| compound | space group | case | method | remark | result |
|---|---|---|---|---|---|
| amorphous gallium zinc oxide with an atomic Ga:Zn ratio of 2:1 | - | Ga atom (with a share of the trapped electrons; neighbours O at 1.89, 1.91 and 1.97 Å; nearest metal Ga at 2.53 Å; 3.12 Å from the defect) at an O vacancy holding one H (charge -1; as H on metal; the missing O was bonded to 2 Ga and 1 Zn; nearest metals Ga at 1.8 Å, Ga at 1.9 Å, Ga at 3.1 Å, Ga at 3.1 Å and Zn at 3.3 Å) | HSE06 ΔSCF on r2SCAN geometries | not checked against measurements; a learned potential made the glass; metals trap two of the electrons; without the cell's charged background, about 0.2 eV higher per unit of positive charge | Ga 2p XPS binding energy shift vs. the mean over Ga atoms in the defect-free film -0.40 eV |
| amorphous SiOCN with 11 at.% H (Si$_{40}$O$_{40}$N$_{18}$C$_{10}$H$_{14}$ model) | - | reaction Si-C + CH3OH → Si-OCH3 + H-C of one molecule with one Si-C bond, one representative bond, r = 1.88 Å, attacked atom Si (neighbors O ×2, N ×1, C ×1), leaving atom C (neighbors H ×2, Si ×2, angles to the bond 106°/106°/129°) | r2SCAN+rVV10 | this method missed its lab check on reaction energies; the glass is a bond-switching model | ΔG of reaction at 25 °C, 1 bar per gas 0.97 eV; ΔG of reaction at 400 °C, 1 bar per gas 1.69 eV; ΔG of reaction at 900 °C, 1 bar per gas 2.62 eV |
| H$_{3}$PO$_{4}$-promoted aqueous-phase hydrolysis of the Si-N linkage in the SiF$_{3}$-NHBH$_{2}$ cluster representing SiBN | - | associative pathway, 3 additional explicit waters, etchant concentration 1 mol/L | r2SCAN-D4/SMD//B3LYP-D4 | this method missed its lab check | G$_{rel}$ of the 4th TS (Si–N bond-breaking step, 25 °C, separated reactants as reference) 22.6 kJ/mol; Gibbs free energy of the product complex relative to the separated reactants at 25 °C -30.4 kJ/mol |
| strontium-doped tetragonal Hf$_{0.5}$Zr$_{0.5}$O$_{2}$ (P42/nmc), 3.12% of cation sites, with O vacancies on 1.56% (compensating) plus 3.12% (uncompensated) of O sites | - | unstressed, disorder represented by a single Zr$_{16}$Hf$_{15}$SrO$_{61}$ quasirandom cell | r2SCAN+rVV10 | the tetragonal cell is distorted, and is tetragonal only on average | density (ρ) 8.085 g/cm3; effective frequency of the polar lattice vibrations 248 cm-1 |
| amorphous indium gallium oxide with an atomic In:Ga ratio of 2:1 | - | O atom (bonded to 3 In and 1 Ga at 1.93 to 2.27 Å), non-defective cell, melt-quench realization 8 | HSE06 on r2SCAN geometries | such values missed their lab check; a learned potential made the glass | nuclear quadrupole coupling constant C_Q of ¹⁷O -2.37 MHz |
| monoclinic ZrO2 | P21/c | Sc on Zr's site next to Ti on Zr's site, charge 0, spin 1/2, about C1 symmetry, nucleus: O with 3 Zr at 2.06 to 2.23 Å, 2.59 Å from the atom with the most spin | HSE06 | a lower, rearranged state exists | N$_{p}$↑ − N$_{p}$↓ in the atom's PAW sphere 0.081 electrons |
| diffusion of the pair of substitutional P and a vacancy on Si sites in bulk fluorite CoSi2 | - | - | PBEsol | not checked against measurements | barrier to migration 1.88 eV |
| bixbyite indium(III) oxide | - | Zn–Sn defect pair (Zn$_{\mathrm{In}}$–Sn$_{\mathrm{In}}$), charge +1, spin 1/2, on the In site with 6 O at a mean 2.19 Å and the In site with 6 O at a mean 2.19 Å, about C1 symmetry, nucleus: In with 6 O at 2.12 to 2.29 Å, 4.79 Å from the atom with the most spin | r2SCAN on HSE06 geometries | a lower, rearranged state exists; the isotropic part lacks core polarization | ¹¹⁵In isotropic hyperfine constant -64.7 MHz; ¹¹⁵In anisotropic HF coupling A$_{aniso}$ (A∥ = A$_{iso}$ + 2A_aniso) 2.07 MHz |
| non-crystalline Ga$_{2}$O$_{3}$ | - | O atom (bonded to 3 Ga; to 4 Ga without the defect; 2.49 Å from the defect) at an O vacancy holding one H (charge -1; as H on metal; the missing O was bonded to 3 Ga; nearest metals Ga at 1.9 Å, Ga at 1.9 Å, Ga at 2.0 Å, Ga at 2.6 Å and Ga at 3.2 Å) | LAK on r2SCAN geometries | such values missed their lab check; a learned potential made the glass; metals trap two of the electrons | nuclear quadrupole coupling constant C_Q of ¹⁷O 3.58 MHz |
| am-SiO$_{2}$ with a surface OH concentration of 4.1 per nm² | - | O atom (in a molecule with no bond to the surface; bonded to C; accepting 2 H bonds from O) of intact adsorbed HCHO, surface concentration Γ = 0.69 nm⁻² | PBEsol ΔSCF on r2SCAN+rVV10 geometries | not checked against measurements; one small patch, and a learned potential made the glass; the surface is metastable, as it has a lower form; at best metastable, as a reacted form is lower; less sure, as electrons probably drifted into a level that the hole pulls down | O 1s XPS chemical shift referenced to the O atom bonded to C in the free HCHO molecule 0.07 eV |
| Cu | Fm-3m | ordered alloy with Sb on 1 of 16 Cu sites, neutral Cu15Sb cell of symmetry Im-3m, in tension along [110], other stresses relaxed | r²SCAN | - | volume strain ε$_{V}$ in tension at ε = 8.8% 1.2 %; volume strain ε$_{V}$ in tension at ε = 10% 1.1 % |
| β-phase Si$_{3}$N$_{4}$ (0001) surface with areal densities of 6.0 NH$_{2}$/nm² and 6.0 NH/nm² | - | band of the N-H stretch of hydrogen-bonded NH bonded to two Si (the lower in wavenumber of 2 such; one mode per cell) at the reacting site after the step N-H* + SiCl4 → N-SiCl3* + HCl, 1.5 nm² supercell | rev-vdW-DF2 | not checked against measurements; the product may have lower forms | out-of-plane IR intensity per cell 150 km/mol |